Calculated properties

| formula | symmetry | case | theory | remark | formation energy [eV/atom] |
|---|---|---|---|---|---|
| Ta4W5 | I4/mmm | - | r2SCAN | - | -0.07 |
| TiAl5 | C2/m | - | HSE06 | doubtful: it includes the strain energy of another functional's geometry | -0.15 |
| Ba2InO4 | I4/mmm | - | PBEsol | - | -2.11 |
| HfSn4Se10 | P-3m1 | - | rVV10 | - | -0.49 |
| ordered Sn0.5Si0.5 | Cm | - | PBEsol | - | 0.13 |
| Co4Ni3 | P63/m | - | HSE06 | doubtful: it includes the strain energy of another functional's geometry | -0.06 |
| K2LaReN4 | I-4 | - | PET-OMat-S (machine-learned potential) | doubtful: it relaxed to a cell whose proportions differ from the given one's by over 8% | -0.67 |
| ordered Cd0.5Zn0.5S | Pna21 | - | PBEsol | - | -0.73 |
| ordered Ta0.5Nb2.5W | I4/mmm | - | HSE06 | doubtful: it includes the strain energy of another functional's geometry | -0.01 |
| TiV3Rh4 | I4/mmm | - | RPA@r2SCAN | - | -0.48 |
| TiMoAlC | P63mc | - | HSE06 | doubtful: it includes the strain energy of another functional's geometry | -0.60 |
| Nb2WSi2 | P4/mbm | - | r2SCAN+SOC | - | -0.52 |
| InGaAl6As6BiSb | Cm | - | r2SCAN | - | -0.40 |
| Y5Ag | P4/mmm | - | SevenNet-0 (machine-learned potential) | - | -0.13 |
| La3CoAl3Si2 | P-62m | - | LDA | doubtful: it includes the strain energy of another functional's geometry | -0.55 |
| FeCoSi | Pnma | - | optB86b-vdW | doubtful: it includes the strain energy of another functional's geometry | -0.37 |
| half-Heusler TaIrGe | - | - | PBEsol | - | -0.59 |
| BaLa2O2 | I4/mmm | - | SevenNet-0 (machine-learned potential) | - | -2.33 |
| ordered Hg0.4Zn0.6Te | R3m | - | PBEsol | - | -0.28 |
| AgPt3Cu2Al10 | Amm2 | - | r2SCAN | - | -0.36 |
| CoPd3Se6 | R-3 | - | HSE06 | - | -0.32 |
| SnSiGeSe6 | C2 | - | HSE06 | - | -0.36 |
| FePd2O6 | P-31m | free-standing 2D crystal, 1L | r2SCAN+rVV10 | - | -0.63 |
| ordered GeSe0.625S0.375 | Cm | - | rev-vdW-DF2 | - | -0.24 |
| PtSe2Br2 | C2/m | free-standing 2D crystal, 1L | LDA | doubtful: it includes the strain energy of another functional's geometry | -0.46 |
| WSnS2Te2 | Cm | - | LDA | doubtful: it includes the strain energy of another functional's geometry | -0.18 |
| CrPd4Au4 | I4/mmm | - | BEEF-vdW | not the ground state; doubtful: it includes the strain energy of another functional's geometry | -0.07 |
| Hf2PdH2 | I4/mmm | - | PBEsol | - | -0.59 |
| RuRh2Co2 | P3m1 | - | MACE-MPA-0 (machine-learned potential) | - | 0.08 |
| Ba3In2Bi4 | C2/m | - | r2SCAN | - | -0.82 |
| ordered Mo0.5W0.5ReS2Te2 | Cm | - | r2SCAN+D3(BJ) | - | -0.42 |
| VCr3Ru4 | Im-3m | - | RPA@PBEsol | doubtful: it includes the strain energy of another functional's geometry | 0.01 |